Simulation summary

When Y$_3$AgO$_6$ (P$\bar{1}$, #2) is calculated with HSE06 hybrid DFT, the calculated VBM–CBM gap is 2.46 eV.

We ran r2SCAN meta-GGA on the (001) surface plane of FeRhPt$_4$ (P2/m, #10) and found that its vacuum work function is 5.15 eV.

We ran r2SCAN+rVV10 on ZrSeS (Imma, #74) and found that its net spin moment is 0.00 μB per atom.

We ran r2SCAN meta-GGA on TaIr7 (P-6m2) (face: (0 0 1)) and found that its γ_(001) for the most stable termination is 2.27 J m-2 and its work function of the most stable (001) termination is 5.39 eV.

We ran r2SCAN+U, harmonic on LaCu$_2$O$_4$ (C2/c, #15) and found that its lowest optical phonon frequency at Γ from r2SCAN+U (negative if imaginary) is 134 cm^-1, its r2SCAN+U maximum zone-center phonon frequency without the nonanalytic correction is 621 cm^-1, its wavenumber of the softest cell-doubling mode from r²SCAN+U (negative when imaginary) is 67 cm^-1, its lowest phonon frequency ω$_{min}$ in r2SCAN+U (negative if imaginary, otherwise set to 0) is 0 cm^-1, its phonon ω$_{max}$ (r2SCAN+U) is 639 cm^-1 and its average phonon frequency (r2SCAN+U) is 327 cm^-1.

When ScSi (Cmcm, #63) is calculated with r2SCAN meta-GGA, the bulk modulus B is 104 GPa.

We ran r2SCAN+U on ordered W$_{0.5}$Mo$_{0.5}$O$_3$ (P2/m, #10) and found that its mean specific surface energy of the Wulff polyhedron is 0.55 J m-2, its largest {hkl} Wulff area fraction is 43 %, its flatness of the crystal's equilibrium form is 1.17, its degree of elongation of the equilibrium particle shape is 1.62, its particle sphericity from the Wulff construction is 0.81 and its E$_f$ of a 5 nm nanoparticle is -1.962 eV/atom.

We ran r2SCAN meta-GGA on a neutral O vacancy in Bi2TiO5 (Cmc21) (O-rich) and found that its defect formation enthalpy ΔH$_f$ is 3.69 eV.

When Rb$_2$MgO$_2$ (P4$_2$/mbc, #135) is calculated with HSE06 hybrid DFT, the calculated VBM–CBM gap is 2.61 eV.

We ran optB86b-vdW on In(HF)(HF$_2$)F$_2$ (P$\bar{1}$, #2) and found that its net spin moment is 0.00 μB per atom.

When Ga$_2$TaSbO$_8$ (C2/c, #15) is calculated with HSE06 hybrid DFT, the calculated min. direct gap is 4.81 eV and the calculated E$_g$^SOC is 4.81 eV.

When CsAlO(TeO$_3$) (Cmc2$_1$, #36) is calculated with HSE06 hybrid DFT, the calculated min. direct gap is 4.91 eV and the calculated E$_g$^SOC is 4.88 eV.

When K2NaSrCaY3Mn4O16 (P-1) is calculated with r2SCAN meta-GGA, the volume per atom is 12.1 Å³ per atom.

When tetragonal K2MgSiTe2Se2 (P-421m) is calculated with HSE06 hybrid DFT, the calculated min. direct gap is 2.54 eV and the calculated E$_g$^SOC is 2.32 eV.

We ran a fit to the RPA's screening (on r2SCAN's bands) on Ta$_3$Ir$_4$Al$_2$Sb$_3$ (P$\bar{4}$3m, #215) and found that its inverse screening length μ is 1.38 Å⁻¹.

When the (331) surface plane of Ac$_2$Th$_2$O$_7$ (Fd$\bar{3}$m, #227) is calculated with r2SCAN+rVV10, the surface energy is 1.16 J m-2.